First-principles data

r²SCAN+rVV10 predicts that HfMo2S8 (space group C2/m) has an atomic volume of 22.4 Å3/atom.